Calculated properties

Within DFT (r2SCAN), TlCdSbCl6(11-20) (P312, trigonal) (6.8 Å slab) is found to have a calculated band gap of 3.9 eV.

The (11-20) surface of Cd4ZnSTe4 (R3m) (6.6 Å film) was studied in DFT (r2SCAN), where its calculated Eg (direct) equals 1.921 eV.

The (110) facet of Sc-Ir-Co-Ga compound ScIrCoGa (F-43m, cubic) (10.7 Å slab) was studied in hybrid DFT (HSE06), where its net magnetic moment μ equals 0.3 μB per atom.

Within DFT-LDA, the neutral selenium self-interstitial in manganese selenide MnSe (I-4m2, tetragonal) (32-atom cell, Se-rich growth conditions) (remark: doubtful: it includes the strain energy of another functional's geometry) is found to have a formation enthalpy of 0.9 eV.

Within vdW-DF-cx, ordered Hf0.25Zr0.25Ti0.5SSe (C2/m, monoclinic) (remark: doubtful: it includes the strain energy of another functional's geometry) is found to have an E_mix (ref. ZrTiS2Se2 and HfTiS2Se2, both P2/m) of 0.182 meV atom⁻¹.

Within r²SCAN+D3(BJ), AlAsSe3 (C2/m) is found to have an a of 17.18 angstrom, a b of 3.517 angstrom and a c-axis lattice parameter of 10.07 angstrom.

Within DFT (r2SCAN), a neutral indium antisite on the gallium site (site 1 of 5) in indium gallium antimonide InGa5Sb6 (P3m1, trigonal) (48 atoms per supercell, pure elements as reference) is found to have a formation enthalpy of 0.1 eV.

The (010) facet of Ti-Ru compound Ti2Ru (Cmcm, orthorhombic) (19.8 Å slab) was studied in DFT (PBEsol), where its surface energy equals 2.6 J/m2.

The (110) facet of rubidium potassium cadmium oxide RbKCdO2 (I4mm, tetragonal) (8.5 Å slab) was studied in hybrid DFT (HSE06), where its surface energy equals 0.1 J/m2.

Within hybrid DFT (HSE06), pyrite-type RhO2(110) (3.4 Å slab) (remark: doubtful: it includes the strain energy of another functional's geometry) is found to have a surface energy of 1.5 J/m2.

Within r²SCAN+SOC, a neutral hafnium monovacancy in Ca-Hf-Cu-Al compound CaHfCu4Al2 (P-6m2, hexagonal) (32 atoms per supercell, pure elements as reference) (remark: doubtful: it includes the strain energy of another functional's geometry) is found to have a formation enthalpy of 2.3 eV.

Within PET-MAD-S 1.6 (machine-learned potential), In3Al2N4As (R3m) is found to have an elastic stiffness c44 of 41.53 GPa, a Voigt-Reuss-Hill Poisson ratio ν_VRH of 0.333, a HV (empirical estimate) of 7.138 GPa, a vL (polycrystal) of 5.780 km/s, a vt (polycrystal) of 2.893 km/s and an elastic Debye temperature θD of 387.0 K.

Within r²SCAN+D3(BJ), Ag11AuSn4 (Pm) (close pair) (remark: doubtful: it includes the strain energy of another functional's geometry) is found to have a pair interaction energy E_int (negative values indicate attraction) of 0.047 eV.

PtSeTe(010) (P21/m, monoclinic) (7.8 Å slab) was studied in PET-OMAD-S (machine-learned potential), where its surface energy equals 1.0 J/m2.

Within hybrid DFT (HSE06), a neutral oxygen monovacancy (site 1 of 2) in yttrium scandium oxide YScO3 (R3, rhombohedral) (30 atoms per supercell, pure elements as reference) is found to have a formation enthalpy of 6.8 eV.

Ti2SiAsTe2 (P-4m2, tetragonal) was studied in DFT-LDA (remark: without LO-TO splitting), where its highest optical phonon frequency at Γ equals 353 cm^-1.

Within DFT (r2SCAN), molybdenum incorporated on the gallium sublattice in 3R-AgGaO2 (1 out of 7) is found to have a ΔE_sub of 1.3 eV.

Within DFT (r2SCAN), a nanosheet of tin zinc selenide SnZnSe2 (P63mc, hexagonal) (3-layer stack) (remark: doubtful: the gap is so narrow that the bands may be crossed or inverted) is found to have a calculated band gap of 0.1 eV.

The (110) facet of Zr-Ti-Ag compound Zr3Ti2Ag (P4/mmm, tetragonal) (4.3 Å slab) was studied in WC, where its calculated band gap equals 0.0 eV.

Within r²SCAN+rVV10, LiTlZnSe2 (P3m1) is found to have a ΔHf of -0.9 eV/atom.

Zr3CP (Cmcm, orthorhombic) was studied in DFT (PBEsol), where its near-Fermi-level density of states (DOS, window half-width ≈ 0.2 eV) equals 0.408 states/eV per atom.

The (100) surface of LuAgTe2 (P-421m) (13.7 Å film) was studied in SCAN+rVV10, where its conduction band minimum below the vacuum level equals 4.5 eV.

The (11-20) facet of thallium chromium osmium oxide TlCrOsO6 (P312, trigonal) (5.1 Å slab) was studied in PBEsol+SOC, where its largest atomic spin magnetic moment equals 1.004 μB and its maximum absolute m_orb over all atomic sites equals 0.014 μB.

Within r²SCAN+D3(BJ), sulfur incorporated on the bromine sublattice in PtBr2I2 (C2/m, monoclinic) (1 out of 10) is found to have a calculated energy gap between occupied and unoccupied states of 0.185 eV.

Within rev-vdW-DF2, a neutral silver antisite on the palladium site in Ca-Pd-Ag compound Ca4PdAg (P4/mmm, tetragonal) (24 atoms per supercell, pure elements as reference) (remark: doubtful: it includes the strain energy of another functional's geometry) is found to have a formation enthalpy of 1.1 eV.

A neutral Ag vacancy (next to 12 Ag) in RhAg7 (Fm-3m) (32-atom cell, Ag-rich) was studied in optB88-vdW (remark: doubtful: it includes the strain energy of another functional's geometry), where its formation enthalpy equals 0.7 eV.

A film, in (010) orientation, of calcium lead telluride CaPb2Te3 (thickness ≈ 10 Å) was studied in HISS, where its calculated Eg (direct) equals 1.933 eV.

the titanium tungsten niobium oxide TiW2NbO8 (Cmm2, orthorhombic) was studied in DFT (r2SCAN), where its a equals 6.749 angstrom, its b equals 6.874 angstrom, its c-axis lattice parameter equals 5.760 angstrom, its density ρ equals 7.910 g cm⁻³, its average distance from each atom to its closest neighbor equals 1.953 angstrom and its smallest interatomic separation equals 1.914 angstrom.

A neutral sulfur antisite on the molybdenum site in tungsten titanium molybdenum sulfide WTiMo2S8 (Imm2, orthorhombic) (24 atoms per supercell, pure elements as reference) was studied in HSE06+D3(BJ) (remark: doubtful: it includes the strain energy of another functional's geometry), where its formation enthalpy equals 6.1 eV.

the calcium indium tin telluride CaIn2SnTe4 (P2/m, monoclinic) was studied in r²SCAN+SOC, where its near-Fermi-level density of states (DOS, window half-width ≈ 0.4 eV) equals 0.420 states/eV per atom.

A neutral tantalum antisite on the tungsten site (8-fold site) in Ta-W-Mo compound TaW2Mo4 (I4mm, tetragonal) (35 atoms per supercell, pure elements as reference) was studied in hybrid DFT (HSE06) (remark: doubtful: it includes the strain energy of another functional's geometry), where its formation enthalpy equals -0.6 eV.

Within DFT (r2SCAN), the (101) facet of zinc aluminum selenide ZnAl2Se4 (I-42m, tetragonal) (9.7 Å slab) is found to have a surface energy of 0.6 J/m2.